{"formula": "reduced-density amorphous InGaZnO4 (ρ = 5.53 g cm⁻³)", "case": "In atom (bonded to 6 O; 2.62 Å from the defect) at interstitial H (charge +1; as a hydroxyl; nearest metals In at 2.6 Å, Ga at 2.6 Å, In at 3.0 Å, Ga at 3.0 Å and Zn at 3.5 Å)", "xc": "r²SCAN", "remark": "such values missed their lab check, which had only other elements; a learned potential made the glass; includes a lasting rearrangement of the glass", "quadrupole coupling C_Q of ¹¹⁵In [MHz]": 188, "field-gradient asymmetry η": 0.54}